First-principles data

With r2SCAN, we obtain for Mn4Se8Sn [R-3m] (spins antiparallel between neighbouring (10-10) planes) a density of states within about 0.4 eV of the Fermi energy of 0.433 states/eV per atom, a spin polarization near EF of -14.09 %, a maximum site-projected spin moment of 4.009 Bohr magnetons and an E − EFM (FM-initialized reference) of 73.30 meV per Mn atom.

Calculations on delafossite AgAlO2 [R-3m] with PBEsol (remark: doubtful) yield an orientationally averaged effective hole mass (harmonic average) of 1.125 m0.